Calculations on ScTaS2 (scandium tantalum sulfide) in P-6m2, No. 187 with r²SCAN yield a density of 7.36 g/cm³, a cohesive energy per atom of 5.93 eV/atom and a DOS at the Fermi level of 0.195 per eV per atom.

With r2SCAN+rVV10, we obtain for Ba4N2IBr in R-3m, No. 166 a calculated Kane energy at the minimum direct band gap of 0.01 eV.

Calculations on TlCuZrS3 in Cmcm with r²SCAN yield a splitting between the top two valence bands at the VBM of 0.28 eV, a smallest splitting between the lowest and next conduction bands near the conduction band minimum of 0.00 eV, a smallest energy separation to the next band among states near the valence band maximum of 0.17 eV and a mean effective mass m* of the heavier charge carrier of 0.84 mₑ.

With r²SCAN, we obtain for KPt3(CN)7 in C222_1, No. 20 a density of 3.96 g/cm³, an E_hull (compound itself excluded from the hull) of 148 meV/atom and a cohesive energy per atom of 5.76 eV/atom.

With Boltzmann equation in PET-MAD, on a structure that the potential relaxed and DFT didn't, we obtain for Tl3LaCu2Te4 in C2/m (temperature: 300) a MLIP-BTE fraction of phonon thermal conductivity arising from intermode tunneling at 300 K of 23 %, a τ_4ph⁻¹/τ_tot⁻¹ for heat-carrying phonons at T = 300 K (machine-learned potential, Boltzmann equation) of 15 % and a cutoff MFP giving half of the total lattice thermal conductivity at 300 K by the BTE with a machine-learned force field of 6.4 nm.

With GGA-PBEsol, we obtain for TaNbB4 (tantalum niobium boride) in P6/mmm, No. 191 a ρ(300 K) for 8 nm × 8 nm wire of 16.4 μΩ·cm.

Calculations on LaTe in Fm-3m with PET-OMat, quasi-harmonic to first order, on a structure that the potential relaxed and DFT didn't yield a MLIP-predicted CLTE at T = 300 K, averaged over the three axes of 12.6 ×10⁻⁶ K⁻¹, a MLIP-predicted mean CLTE, 300 K to 1000 K of 12.8 ×10⁻⁶ K⁻¹, an average Grüneisen parameter at 300 K from a machine-learning potential of 1.68, a MLIP-predicted isochoric thermal pressure coefficient at 300 K of 2.00 MPa/K, a linear thermal expansion coefficient along the a axis at 300 K from a machine-learning potential of 12.6 ×10⁻⁶ K⁻¹ and a linear thermal expansivity parallel to b at T = 300 K (machine-learned force field) of 12.6 ×10⁻⁶ K⁻¹. Measurements on it find a linear thermal expansion coefficient of 18 10⁻⁶/K (293 to 573 K, X-ray).

With r²SCAN, we obtain for LuNiGeSi2 in Cmmm, No. 65 an E_form of -0.62 eV/atom.

With HSE, we obtain for vacancy-ordered double perovskite Rb2HfBr6 a calculated band gap Eg of 4.27 eV.

With r²SCAN, we obtain for RbNaTa2O6 in Amm2 a magnetization M of 0.00 μB per atom.

Calculations on Cu2Ge3As4 in I-4m2, No. 119 with a learned potential, quasi-harmonic to first order, on a structure that the potential relaxed and DFT didn't yield a MLIP-predicted CLTE at T = 300 K, averaged over the three axes of 5.8 ×10⁻⁶ K⁻¹, a MLIP-predicted mean CLTE, 300 K to 1000 K of 6.4 ×10⁻⁶ K⁻¹, an average Grüneisen parameter at 300 K from a machine-learning potential of 0.72, a MLIP-predicted isochoric thermal pressure coefficient at 300 K of 1.32 MPa/K, a linear thermal expansion coefficient along the a axis at 300 K from a machine-learning potential of 8.7 ×10⁻⁶ K⁻¹ and a linear thermal expansivity parallel to b at T = 300 K (machine-learned force field) of 8.7 ×10⁻⁶ K⁻¹.

With r²SCAN, we obtain for K2ZnSnSe4 (potassium zinc tin selenide) in I-42m, No. 121 a density of 4.35 g/cm³, an E_hull (compound itself excluded from the hull) of -1 meV/atom and a cohesive energy per atom of 3.07 eV/atom.

With PBEsol, quasi-harmonic to first order, we obtain for NaPd2Si2 (sodium palladium silicide) in I4/mmm, No. 139 an αL (directional mean, 300 K, PBEsol) of 14.0 ×10⁻⁶ K⁻¹, an average linear thermal expansion coefficient from 300 to 1000 K calculated with PBEsol of 14.9 ×10⁻⁶ K⁻¹ and a Grüneisen γ (PBEsol, 300 K) of 1.75.

Calculations on BaPb2F6 (barium lead fluoride) in I4/mmm, No. 139 with HSE06, of the electrons alone, at long wavelengths yield a Δn of 0.017 and an index of refraction (n) of 1.649.

With r2SCAN+D4, harmonic, we obtain for ZrCl3 in R-3c a minimum optical phonon frequency at q = 0 (r2SCAN, imaginary given as negative) of -287 1/cm, a highest Γ-point phonon frequency without LO-TO splitting (r2SCAN) of 324 1/cm, a lowest phonon frequency at cell-doubling wave vectors from r2SCAN (negative values denote imaginary modes) of -285 1/cm, a largest-magnitude imaginary frequency in the r2SCAN phonon spectrum (shown as negative, 0 if none) of -287 1/cm and an ω_max (r2SCAN) of 352 1/cm.

With HSE, we obtain for KIrTe2 in P-3m1 a calculated minimum direct band gap of 1.86 eV.